Calculated properties

We ran vdW-DF2 on K_Sr (11-fold site) in Bi2PtSr6 (#189) (1/18 substitution) and found that its density of states within about 0.4 eV of the Fermi level is 0.586 states/eV per atom.
We ran WC on the (110) surface of Au5Sn4 (#87) (14.4 Å thick layer) (remark: doubtful: it includes the strain energy of another functional's geometry) and found that its surface energy is 0.58 J/m2.
We ran r2SCAN+SOC on N_S (4-fold site) in MgS4Ta2 (#44) (1/20 substitution) (remark: doubtful: it includes the strain energy of another functional's geometry) and found that its substitution energy is 0.83 eV.
We ran r2SCAN meta-GGA on the (010) surface of Ta10Nb3 (P-1) (5.4 Å film) and found that its surface energy is 2.98 J/m2.
We ran v2-sregTM on a (001)-oriented film of Sb5Sc4Ti (~14 Å thick ({100} of the parent cubic lattice), outermost Sc replaced by La) and found that its work function is 4.45 eV.
When Au_Co (site 5 of 6) in Co11Ir3 (#187) (x_Au = 2.27%) is calculated with r2SCAN meta-GGA, the density of states within about 0.4 eV of the Fermi level is 0.863 states/eV per atom, the spin polarisation near the Fermi level is -47.91 % and the largest spin moment on one atom is 1.999 μB.
We ran DFT (PBEsol) on the (100) surface of Al4Co3Ni2Ru3 (#10) (12.1 Å thick layer) and found that its surface energy is 2.35 J/m2.
We ran DFT-LDA on the (110) surface of Ba2Ir3O8 (#12) (16.7 Å thick layer) and found that its density of states within about 0.2 eV of the Fermi level is 0.535 states/eV per atom.
When ordered PbS0.75Te0.25 (#69) is calculated with EV93 (remark: doubtful: the cell's symmetry or starting geometry may have kept it from a lower structure), the calculated band gap is 0.67 eV.
We ran HSE06 hybrid DFT on the (11-20) surface of VSn2 (P6422) (11.3 Å film) and found that its calculated band gap is 0.00 eV.
When the (110) surface of As5HfLa4 (#79) (13.3 Å thick layer) is calculated with HSE06 hybrid DFT, the density of states within about 0.2 eV of the Fermi level is 0.207 states/eV per atom.
We ran r2SCAN+SOC on V_Nb[0] (site 1 of 2) in ordered Ta0.2Nb0.8C (#166) (40-site supercell) and found that its density of states within about 0.4 eV of the Fermi level is 0.304 states/eV per atom.
We ran r2SCAN meta-GGA on the (010) surface of O4PtRu (#14) (4.5 Å thick layer) and found that its work function is 6.34 eV.
We ran PET-OMat-S (machine-learned potential) on BaIn8Ir2Rh4Sr (#10) and found that its bulk modulus is 67 GPa.
When Sb_Sn (site 2 of 3) in ordered Sn0.5Ge0.5 (#2) (1/12 substitution) is calculated with HSEsol, the density of states within about 0.4 eV of the Fermi level is 0.165 states/eV per atom.
When Ag2CdSeSiTe3 (#1) is calculated with PET-OMAD-S (machine-learned potential), the bulk modulus is 46 GPa.